compound  symmetry  system  functional  remark  result
wurtzite AlN  P63mc  Si on N's site, charge +1, 2 unpaired electrons  r2SCAN + T-matrix  not checked against measurements; the defect's scattering is probably a little low; a charged defect's resonance can depend on the cell's size; leaves out scattering by the defect's spin or reorientation  frequency of the lowest phonon-scattering resonance, sharp or broad, determined from scattering phase shifts 3.8 THz
clean Rh(111)  -  band of the antisymmetric Rh-N stretch of NH bonded to N and two Rh (one mode per cell) at the reacting site after the step N2H4 → NHNH2* + H* (N2H4 dissociates at a bond to H), cell area 1.0 nm²  r2SCAN+rVV10  not checked against measurements; the product may have lower forms  infrared band strength per cell for out-of-plane polarisation 0.0 km/mol
α-cristobalite SiO2(101) with 4.9 single Si-OH groups per nm²  -  reaction O-H* + ReF6 → O-ReF5* + HF (first ligand exchange), 1.63 nm² surface cell  r2SCAN+rVV10  not checked against measurements  reactant adsorption energy (negative if bound) -0.39 eV; reaction energy with both reactants and products at infinite separation -0.33 eV; energy of the separated products relative to the separated reactants, at the best site found -0.41 eV; pre-desorption reaction energy, from separated reactants to adsorbed products -0.33 eV; E_des of the gaseous product 0.00 eV
trimolybdenum silicide  Pm-3n, no. 223  W_Si, chemical potentials bounded by the elemental phases or spontaneous vacancy formation, competing compounds not considered  r²SCAN  not checked against measurements  solution energy of W under Mo-rich conditions, relative to bulk W 1.07 eV; solution energy of W under Si-rich conditions, relative to bulk W 2.39 eV
zinc-blende ZnS(110) with 1 ML of H2S (one per surface Zn), one-third dissociated into SH and H  -  band of the Mo-O stretch of O bonded to Mo (the higher in wavenumber of 2 such; one mode per cell) at the reacting site after the step S-H* + MoO2Cl2 → S-MoO2Cl* + HCl, cell area 1.2 nm²  PBEsol  the product may have lower forms  ω_harm 994 cm-1
Zn/Sn co-doped zinc-blende GaN (8.33% Zn and 8.33% Sn, as fractions of cation sites)  -  zero pressure, one Ga40Zn4Sn4N48 SQS  r2SCAN+rVV10  not checked against measurements  E − Ewz -1.0 meV per formula unit
amorphous In-Ga mixed oxide with a molar In-to-Ga ratio of 1:5  -  O atom (neighbours Ga at 1.90 Å (which has 5 O), Ga at 1.91 Å (4 O), Ga at 1.92 Å (3 O); 2.62 Å from the defect) at an O vacancy holding one H (charge +1; as H on metal; the missing O was bonded to 1 In and 2 Ga; nearest metals Ga at 1.8 Å, In at 2.3 Å, Ga at 3.0 Å, Ga at 3.6 Å and Ga at 3.7 Å)  r²SCAN  not checked against measurements; a learned potential made the glass; includes a lasting rearrangement of the glass; without the cell's charged background, about 0.2 eV higher per unit of positive charge; with the core hole its sign may differ  initial-state O 1s core-level binding energy shift relative to the O average in the defect-free film 0.25 eV; initial-state O 1s core-level shift (CLS) from the same atom's binding energy in the pristine structure 1.28 eV
hafnium orthosilicate  I4_1/amd, no. 141  Sc_Hf, charge +1, spin 1, about C1 symmetry, nucleus: Sc with 8 O at 2.05 to 2.77 Å, part of the defect, 2.29 Å from the atom with the most spin  PBEsol on HSE06 geometries  not checked against measurements; a lower, rearranged state exists  scandium-45 quadrupole coupling constant (QCC) -16.5 MHz
aqueous cleavage of the Ga-O bond of Ga(OH)2(H2O)-OSn(OH)3 (a cluster model of an oxide of In, Ga, Zn or Sn, such as IGZO or ITO) by water  -  hydrolysis in pure water, 3 additional explicit water molecules  r2SCAN-D4/SMD//B3LYP-D4  this method missed its lab check; the change with temperature is unreliable; the metal has fewer neighbors than in many solids, so may react far more easily than its film; the metal may hold too few waters; ωB97M-V's barriers on metals are below measured ones; forms with a further bridge, which can be much lower, were left out  log10 of the reaction rate per bond in 1/s from the Eyring equation for pure water at 80 °C 8.1; log10 of the reaction rate per bond in 1/s from the Eyring equation for pure water at 160 °C 9.1
TS3 (aq.) of Si-O bond hydrolysis in cluster Si(OSiH3)(OH)2-OSiH3 modelling SiO2 by neutral water  -  2 further explicit waters, in pure water, associative path; at this point: Si-O breaks and 2 H transfers  ωB97M-V/SMD//B3LYP-D4  -  Wiberg bond index of the Si–O bond to the leaving group 0.49; IAO atomic charge at the Si centre 1.86 e; IAO charge on the leaving O -1.00 e
dissociation of SiCl2CH3* into SiClCH3* and Cl* on the Si-terminated HfSi(210) surface (lattice parameters b < c < a)  -  -  harmonic transition-state theory on r2SCAN+rVV10//rev-vdW-DF2  the same calculation in rev-vdW-DF2 missed its lab check on barriers  log10 of the forward rate constant in s⁻¹ at 200 °C 11.7; log10 of the forward rate constant in s⁻¹ at 300 °C 12.0; log10 of the forward rate constant in s⁻¹ at 400 °C 12.1; base-10 logarithm of the per-site reverse rate constant in s⁻¹ at 300 °C and unit coverages 9.3
amorphous In-Ga-Zn oxide (In:Ga:Zn = 3:1:1)  -  In atom (with a share of the trapped electrons; neighbours O at 2.09, 2.10 and 2.11 Å; nearest metal In at 2.74 Å; 1.82 Å from the defect) at an O vacancy (charge 0; the missing O was bonded to 3 In and 1 Zn; nearest metals In at 1.8 Å, In at 2.1 Å, Zn at 2.4 Å, In at 2.4 Å and Ga at 2.9 Å)  r²SCAN  such values missed their lab check, which had only other elements; a learned potential made the glass  QCC C_Q for In-115 -198 MHz; EFG asymmetry parameter η 0.58
Si–O scission in Si(OH)2F-OH by H2F3⁻(aq)  -  with 3 extra explicit water molecules and 1 M etchant, via an associative route  DLPNO-CCSD(T)/CBS//B3LYP-D4 plus ωB97M-V/SMD solvation  this method missed its lab check  activation free energy at 25 °C (largest rise from the reactants or any earlier minimum) 34.4 kJ/mol; log10(k_Eyring/s⁻¹) per bond at 25 °C with 1 mol/L etchant 6.8
zero-bias (short-circuit) wurtzite GaN(0001) capacitor with two IrO2-terminated SrIrO3(001) contacts  -  8 cation planes thick, cubic perovskite SrIrO3 strained to fit the film, single domain, planes counted from the interface that the polarization points away from  r2SCAN+rVV10  not checked against measurements; an electrode reconstructed; an interface reacted  Bader charge averaged over the cations in cation plane 7 1.61 e; Bader charge averaged over the cations in cation plane 8 1.58 e
table salt  Fm-3m, no. 225  [111] tensile deformation with full transverse and shear relaxation  r²SCAN  past the first instability in r2SCAN  transverse strain along [1-10] at 52.5% tensile strain 0.4 %; transverse strain along [1-10] at 55% tensile strain 1.1 %; transverse strain along [1-10] at 57.5% tensile strain 1.8 %; transverse strain along [1-10] at 60% tensile strain 2.7 %
reconstructed clean m-HfO2(001) surface, subsequently with O exchanged for 2 Br (0.9 per nm²)  -  recoil ejection of Br from the surface, 6.328 eV Br recoil perpendicular to and away from the surface, site 0.69 Å below the outermost atom, 3 Br–Hf surface bonds, cell area 1.06 nm², 0 K, one run  r2SCAN molecular dynamics  -  maximum force opposing ejection of the Br atom 2.22 eV/Å; height of the Br atom above its initial position when the force peaks 1.10 Å; angle between the flight direction and the surface normal as the Br comes clear 10 deg; in-plane Ek of the Br recoil as it escapes the surface 0.03 eV; slab kinetic energy as the Br atom clears the surface 0.16 eV; greatest atomic displacement in the substrate at the instant the recoiling Br escapes 0.22 Å